Calculations on an isolated pair of neutral F and Na atoms (lowest electronic state found, relative to the separate atoms) with scalar-relativistic MP2 (remark: not checked against measurements) yield a potential energy of interaction with the atoms 0.9 Å apart of 42.00 eV, a potential energy of interaction with the atoms 1 Å apart of 27.47 eV, a potential energy of interaction with the atoms 1.1 Å apart of 15.93 eV, a potential energy of interaction with the atoms 1.2 Å apart of 7.697 eV, a potential energy of interaction with the atoms 1.3 Å apart of 2.389 eV and a potential energy of interaction with the atoms 1.4 Å apart of -0.902 eV.
Calculations on the cadmium–iodine neutral-atom pair in isolation (most stable electronic state found, E = 0 for the dissociated atoms) with scalar-relativistic ωB97M-V (remark: not checked against measurements) yield a potential energy of interaction with the atoms 0.35 Å apart of 9355.4 eV, a potential energy of interaction with the atoms 0.4 Å apart of 6518.6 eV, a potential energy of interaction with the atoms 0.45 Å apart of 4735.0 eV, a potential energy of interaction with the atoms 0.5 Å apart of 3517.9 eV, a potential energy of interaction with the atoms 0.6 Å apart of 1996.5 eV and a potential energy of interaction with the atoms 0.7 Å apart of 1165.5 eV.
Calculations on an isolated pair of neutral F and Cl atoms (lowest electronic state found, relative to the separate atoms) with scalar-relativistic PBE0 (remark: not checked against measurements) yield a potential energy of interaction with the atoms 0.1 Å apart of 11319.1 eV, a potential energy of interaction with the atoms 0.125 Å apart of 7947.3 eV, a potential energy of interaction with the atoms 0.15 Å apart of 5867.8 eV, a potential energy of interaction with the atoms 0.2 Å apart of 3476.3 eV, a potential energy of interaction with the atoms 0.25 Å apart of 2190.7 eV and a potential energy of interaction with the atoms 0.3 Å apart of 1449.7 eV.
With scalar-relativistic CCSD(T), we obtain for the silicon–chlorine neutral-atom pair in isolation (most stable electronic state found, E = 0 for the dissociated atoms) (remark: not checked against measurements) a potential energy of interaction with the atoms 0.9 Å apart of 101.8 eV, a potential energy of interaction with the atoms 1 Å apart of 68.67 eV, a potential energy of interaction with the atoms 1.1 Å apart of 44.40 eV, a potential energy of interaction with the atoms 1.2 Å apart of 27.12 eV, a potential energy of interaction with the atoms 1.3 Å apart of 15.40 eV and a potential energy of interaction with the atoms 1.4 Å apart of 7.686 eV.